Computed values

Calculations on a nearest-neighbor Ti(Si)–Si(C) pair in 4H-carborundum (4H polytype, charge +1, spin 1/2, on the quasi-cubic site of C and the quasi-cubic site of Si, about C3v symmetry, nucleus: Si with 3 Si at 2.19 to 2.20 Å and 1 Ti at 2.49 Å, part of the defect and with the most spin) with r²SCAN on HSE06 geometries yield a Voronoi spin population of the atom of 0.346 electrons.
With r²SCAN on HSE06 geometries, we obtain for W(Hf) in o-hafnium dioxide [Pca21] (charge 0, spin 1, about C1 symmetry, nucleus: Hf with 7 O at 2.04 to 2.25 Å, 3.51 Å from the atom with the most spin) (remark: the electron may be partly the host's own) a Voronoi spin population of the atom of 0.003 electrons.